Computed values

r²SCAN gives an O atom (bonded to 1 In, 2 Ga and 1 Zn; 2.80 Å from the defect) at an O vacancy (charge +2; the missing O was bonded to 2 In and 1 Ga; nearest metals In at 2.2 Å, Ga at 2.7 Å, Zn at 2.7 Å, In at 2.7 Å and Zn at 3.0 Å) in amorphous InGaZnO_x (In/Ga/Zn molar ratio 2/1/1) (remark: not checked against measurements; a learned potential made the glass; without the cell's charged background, about 0.2 eV higher per unit of positive charge; with the core hole its sign may differ) an O 1s binding energy shift without final-state effects, relative to the O average in the defect-free film of 0.87 eV and an initial-state oxygen 1s core-electron binding energy minus that of the same atom without the defect of 0.18 eV.